DFT results

CaLaMnSnO6 [P1] | r2SCAN+U | elastic tensor component C11: 255 GPa | elastic tensor component C12: 109 GPa | elastic tensor component C13: 112 GPa | elastic tensor component C22: 238 GPa | elastic tensor component C23: 106 GPa | elastic tensor component C33: 279 GPa
Ca2Au2SbAs [P3m1] | DFT (r2SCAN) | elastic tensor component C11: 143 GPa | elastic tensor component C12: 80.9 GPa | elastic tensor component C13: 23.2 GPa | elastic tensor component C33: 61.2 GPa | elastic tensor component C44: 24.2 GPa | elastic tensor component C14: 1.5 GPa
Sr5TaN5 [Pbcm] | DFT (r2SCAN) | elastic tensor component C44: 41.0 GPa | elastic tensor component C55: 40.8 GPa | elastic tensor component C66: 23.7 GPa
LuFeH5 [Cmcm] | DFT (r2SCAN) | elastic tensor component C44: 40.7 GPa | elastic tensor component C55: 50.8 GPa | elastic tensor component C66: 50.1 GPa
12R-PbI2 | r2SCAN+rVV10 | elastic tensor component C11: 26.5 GPa | elastic tensor component C12: 10.2 GPa | elastic tensor component C13: 9.3 GPa | elastic tensor component C33: 19.4 GPa | elastic tensor component C44: 6.3 GPa | elastic tensor component C14: -1.8 GPa
perovskite NdRhO3 [Pnma] | DFT (r2SCAN) | elastic tensor component C11: 296 GPa | elastic tensor component C12: 143 GPa | elastic tensor component C13: 193 GPa | elastic tensor component C22: 344 GPa | elastic tensor component C23: 132 GPa | elastic tensor component C33: 245 GPa
Ag2AlBS4 [I-4] | DFT (r2SCAN) | elastic tensor component C16: 0.0 GPa
Na2PdO3 [C2/m] | DFT (r2SCAN) | elastic tensor component C46: 19.7 GPa
HgAsP [Cm] | r2SCAN+rVV10 | elastic tensor component C46: 1.6 GPa
KTP-type KCr(PO4)F | r2SCAN+U | elastic tensor component C11: 170 GPa | elastic tensor component C12: 33.0 GPa | elastic tensor component C13: 45.2 GPa | elastic tensor component C22: 177 GPa | elastic tensor component C23: 51.9 GPa | elastic tensor component C33: 177 GPa
ScNb3C4 [Cmmm] | DFT (r2SCAN) | elastic tensor component C11: 532 GPa | elastic tensor component C12: 120 GPa | elastic tensor component C13: 170 GPa | elastic tensor component C22: 603 GPa | elastic tensor component C23: 114 GPa | elastic tensor component C33: 545 GPa
NaLiNi(PO4)F [P21/c] | r2SCAN+U | elastic tensor component C44: 51.0 GPa | elastic tensor component C55: 46.7 GPa | elastic tensor component C66: 48.8 GPa | elastic tensor component C15: 12.1 GPa | elastic tensor component C25: 8.7 GPa | elastic tensor component C35: -1.8 GPa
Y2IrGa8 [P4/mmm] | DFT (r2SCAN) | elastic tensor component C11: 168 GPa | elastic tensor component C12: 38.5 GPa | elastic tensor component C13: 54.9 GPa | elastic tensor component C33: 160 GPa | elastic tensor component C44: 47.7 GPa | elastic tensor component C66: 33.6 GPa
Ge4SiSe6 [Cc] | r2SCAN+rVV10 (remark: elastically unstable) | elastic tensor component C11: 38.4 GPa | elastic tensor component C12: 15.7 GPa | elastic tensor component C13: 20.3 GPa | elastic tensor component C22: 47.1 GPa | elastic tensor component C23: 11.8 GPa | elastic tensor component C33: 55.6 GPa
monoclinic K2SnCl6 | r2SCAN+rVV10 | elastic tensor component C11: 24.7 GPa | elastic tensor component C12: 10.5 GPa | elastic tensor component C13: 16.5 GPa | elastic tensor component C22: 21.5 GPa | elastic tensor component C23: 13.1 GPa | elastic tensor component C33: 24.7 GPa
BaAg4Te3 [P4/mmm] | r2SCAN+rVV10 | elastic tensor component C11: 73.3 GPa | elastic tensor component C12: 28.3 GPa | elastic tensor component C13: 41.1 GPa | elastic tensor component C33: 80.7 GPa | elastic tensor component C44: 11.0 GPa | elastic tensor component C66: 9.8 GPa
Zr3NiAl3Si2 [P-62m] | DFT (r2SCAN) | elastic tensor component C11: 216 GPa | elastic tensor component C12: 104 GPa | elastic tensor component C13: 95.0 GPa | elastic tensor component C33: 233 GPa | elastic tensor component C44: 116 GPa
RhPd4Pt3 [Pmm2] | DFT (r2SCAN) | elastic tensor component C44: 95.1 GPa | elastic tensor component C55: 40.8 GPa | elastic tensor component C66: 101 GPa
Sr2CeTa2N6 [I4/mmm] | DFT (r2SCAN) | elastic tensor component C11: 270 GPa | elastic tensor component C12: 138 GPa | elastic tensor component C13: 94.6 GPa | elastic tensor component C33: 218 GPa | elastic tensor component C44: 65.5 GPa | elastic tensor component C66: 140 GPa
BaNi2Ga5 [Immm] | DFT (r2SCAN) | elastic tensor component C11: 150 GPa | elastic tensor component C12: 56.2 GPa | elastic tensor component C13: 21.9 GPa | elastic tensor component C22: 162 GPa | elastic tensor component C23: 40.8 GPa | elastic tensor component C33: 102 GPa
Sc6P2O [P21/c] | DFT (r2SCAN) | elastic tensor component C44: 90.5 GPa | elastic tensor component C55: 54.2 GPa | elastic tensor component C66: 72.7 GPa | elastic tensor component C15: -6.4 GPa | elastic tensor component C25: 1.9 GPa | elastic tensor component C35: -12.0 GPa
Mg2MnTaO6 [P1] | r2SCAN+U | elastic tensor component C45: -3.2 GPa | elastic tensor component C46: -3.0 GPa | elastic tensor component C56: -2.8 GPa
C15H12N4OS [P-1] | r2SCAN+rVV10 | elastic tensor component C24: -1.1 GPa | elastic tensor component C25: -0.3 GPa | elastic tensor component C26: 2.8 GPa | elastic tensor component C34: -2.4 GPa | elastic tensor component C35: 3.1 GPa | elastic tensor component C36: 2.0 GPa
BeP2 [C2/c] | DFT (r2SCAN) | elastic tensor component C44: 91.0 GPa | elastic tensor component C55: 91.0 GPa | elastic tensor component C66: 92.4 GPa | elastic tensor component C15: 0.2 GPa | elastic tensor component C25: -0.4 GPa | elastic tensor component C35: -0.2 GPa
Mg10Ag3Ga3 [P-62m] | DFT (r2SCAN) | elastic tensor component C11: 103 GPa | elastic tensor component C12: 38.6 GPa | elastic tensor component C13: 23.5 GPa | elastic tensor component C33: 91.3 GPa | elastic tensor component C44: 28.7 GPa
KSbSeS [P-1] | r2SCAN+rVV10 | elastic tensor component C24: -1.3 GPa | elastic tensor component C25: -0.7 GPa | elastic tensor component C26: 2.7 GPa | elastic tensor component C34: -5.6 GPa | elastic tensor component C35: -1.2 GPa | elastic tensor component C36: 3.7 GPa
Ag2InSe3 [Cc] | r2SCAN+rVV10 | elastic tensor component C11: 69.2 GPa | elastic tensor component C12: 48.2 GPa | elastic tensor component C13: 46.7 GPa | elastic tensor component C22: 74.0 GPa | elastic tensor component C23: 46.9 GPa | elastic tensor component C33: 73.7 GPa
NaNbO(SeO3)2 [Cmc21] | r2SCAN+rVV10 | elastic tensor component C44: 45.8 GPa | elastic tensor component C55: 40.8 GPa | elastic tensor component C66: 28.2 GPa
SnSbSe2 [P21/m] | r2SCAN+rVV10 | elastic tensor component C44: 9.3 GPa | elastic tensor component C55: 16.9 GPa | elastic tensor component C66: 21.8 GPa | elastic tensor component C15: -1.3 GPa | elastic tensor component C25: -1.8 GPa | elastic tensor component C35: -1.6 GPa
LiCd4Ge5O14(OH) [P-1] | DFT (r2SCAN) | elastic tensor component C44: 47.3 GPa | elastic tensor component C55: 30.3 GPa | elastic tensor component C66: 25.0 GPa | elastic tensor component C14: 4.4 GPa | elastic tensor component C15: 1.5 GPa | elastic tensor component C16: 7.3 GPa
AuAsOS [P21] | DFT (r2SCAN) | elastic tensor component C11: 38.8 GPa | elastic tensor component C12: 12.3 GPa | elastic tensor component C13: 6.5 GPa | elastic tensor component C22: 24.8 GPa | elastic tensor component C23: 8.0 GPa | elastic tensor component C33: 35.7 GPa
Mg2In3Ga2 [P-1] | DFT (r2SCAN) | elastic tensor component C11: 70.5 GPa | elastic tensor component C12: 39.7 GPa | elastic tensor component C13: 39.9 GPa | elastic tensor component C22: 60.6 GPa | elastic tensor component C23: 43.8 GPa | elastic tensor component C33: 67.1 GPa